Computed values

NbCu2Ga in P4/mmm by BEEF-vdW → calculated band-gap energy 0.00 eV
triclinic Bi₂F₁₂Mg in P1̄ by r²SCAN+D3(BJ)-ATM → calculated widest band gap in the vicinity of the Fermi level 5.614 eV, calculated highest occupied to lowest unoccupied eigenvalue gap 3.195 eV
Sc2Ni2Si in C2/c, (010) surface, 7.5 Å film by HSE06 → work function 3.71 eV
orthorhombic N₄Sc₃Ti in Cmmm, neutral N vacancy defect (VN) (next to 4 Sc and 2 Ti), supercell of 32 atoms by PBEsol → D(E) averaged from about 0.4 eV below to about 0.4 eV above E_F 0.222 states/eV per atom
hexagonal CuMgY in P6̄2m, Lu-on-Y substitution (LuY), Lu doping level: 16.7% by PBEsol → D(E) averaged from about 0.4 eV below to about 0.4 eV above E_F 0.818 states/eV per atom
Ti4C2PSe in P-6m2 by PET-OMAD-S (machine-learned potential) → G_H 126.9 GPa, VRH Young's modulus 307.2 GPa, second-order elastic constant C11 304.3 GPa, second-order elastic constant C12 101.5 GPa, second-order elastic constant C13 106.8 GPa, second-order elastic constant C33 355.9 GPa
tetragonal BCuHg₂S₄(100) slab in I4̄, thickness t = 10.9 Å by HSE12+SOC → conduction band minimum below the vacuum level 4.84 eV
tetragonal CoLa₈Rh₅ in I4̄ by PBEsol+DMFT → long-time d-shell moment in the paramagnet (maximum over sites) 0.186 Bohr magnetons, largest instantaneous d-shell magnetic moment 1.419 Bohr magnetons
CrPd4 in I4/m, (001) surface, 5.8 Å film by HSE06 (remark: not the ground state) → work function 4.71 eV
Ba7LaBi2Se4 in P1, middle pair by r2SCAN → D(E) averaged from about 0.4 eV below to about 0.4 eV above E_F 0.691 states/eV per atom, energy of the pair relative to the two isolated defects -0.109 eV
cubic Cr₂Te₄Zn in Fd3̄m, neutral Zn interstitial (Znᵢ), supercell of 28 atoms by optB88-vdW → D(E) averaged from about 0.4 eV below to about 0.4 eV above E_F 0.289 states/eV per atom, spin polarization near E_F 76.93 %, total magnetization of the cell 25.75 Bohr magnetons, largest single-site spin moment (m_max) 3.555 Bohr magnetons
tetragonal MoNbTa₄ in P4/mmm by r2SCAN → unit-cell edge length a 3.270 Å, c 9.884 Å, ρ 14.34 g/cc, nearest-neighbor distance averaged over all atoms 2.810 Å, average distance d_avg from Mo to the 8 nearest atoms 2.789 Å
monoclinic Hf₄S₂Se₅Te in Pm, neutral Te vacancy defect (VTe), 48-atom supercell, referenced to the pure elements by r²SCAN+D3(BJ) (remark: doubtful) → defect formation enthalpy ΔH_f 2.79 eV
ScMnSi in P4/nmm, (100) surface, 9.4 Å film by HSE06 → calculated band-gap energy 0.00 eV
Sr2PdAg in P4/mmm, (110) surface, 5.3 Å film by HSE06 (remark: doubtful: it includes the strain energy of another functional's geometry) → surface energy 0.45 J/m^2
trigonal As₂GaIn₅P₄ in P3m1, neutral As interstitial (Asᵢ), 36-atom supercell, referenced to the pure elements by PET-OMat-S (machine-learned potential) → defect formation enthalpy ΔH_f 2.03 eV
tetragonal As₂Ga₄NSb in I4̄ by r2SCAN → unit-cell edge length a 5.524 Å, c 10.83 Å
tetragonal PdPt₄V₅ in P4/mmm by MACE-MPA-0 (machine-learned potential) → G_H 112.8 GPa, VRH Young's modulus 290.0 GPa, second-order elastic constant C11 427.5 GPa, second-order elastic constant C12 117.5 GPa, second-order elastic constant C13 144.0 GPa, second-order elastic constant C33 365.5 GPa
orthorhombic CuGaZr(100) slab in Pnma, thickness t = 12.9 Å by HISS (remark: doubtful: it includes the strain energy of another functional's geometry) → surface energy 2.22 J/m^2
WPdNi2Ge2 in P4mm by optB86b-vdW → D(E) averaged from about 0.4 eV below to about 0.4 eV above E_F 0.714 states/eV per atom
tetragonal Ni₅Sc₄Sr(110) slab in P4/mmm, thickness t = 9.0 Å by HSE12 → calculated band-gap energy 0.00 eV
monoclinic Al₂As₆In₅Sb in Cm, neutral As-on-Al antisite (AsAl) (next to 4 As), supercell of 28 atoms by r2SCAN → average nearest-neighbor outward relaxation at the defect site 0.122 Å, maximum change in position of a host atom 0.168 Å
monoclinic Mo₁₀NbTa in C2/m by PET-MAD-S 1.6 (machine-learned potential) → bulk modulus 172 GPa
hexagonal Sb₂Te, Fe-on-Sb substitution (FeSb) (site 2 of 3), on 1 of 24 sublattice sites by r²SCAN+rVV10 → unit-cell edge length a 4.270 Å, c 17.85 Å, doped-site bond distance d_avg, averaged over the 6 nearest neighbours 2.866 Å, volume change per atom -1.576 %